| compound | space group | case | theory | computed minimum direct energy gap [eV] |
|---|---|---|---|---|
| YSc2Ga2N5 | R3m | - | DFT-PBEsol | 1.372 |
| SrMg2P2 | I4/mmm, no. 139 | - | DFT (LDA) | 1.250 |
| SiBr4 (silicon tetrabromide) | I-43m, no. 217 | under 2 GPa pressure | revM06 | 7.022 |
| Ga4NP3 | P3m1, no. 156 | under 12 GPa pressure | DFT-HSE06 | 0.219 |
| GeSi11 | P31m | - | revTPSS | 0.771 |
| HfSn2SSe5 | P3m1, no. 156 | [1-100] axis strained uniaxially by -0.75% | rev-vdW-DF2 | 0.759 |
| SrTl2MoWO8 | R3m, no. 160 | - | DFT-HSE06 | 4.914 |
| Hf3SnS5Se3 | P3m1, no. 156 | - | DFT-r2SCAN | 1.313 |